We ran hybrid DFT (HSE06) on the (111) facet of Cu3Au-type MnPd3 (11.1 Å thick layer) (remark: doubtful: it includes the strain energy of another functional's geometry) and found that its E_surf is 1.30 J/m^2.

We ran PET-OMat-S (machine-learned potential) on monoclinic PdAu3Al4 (space group Cc) and found that its enthalpy of formation is -0.51 eV/atom.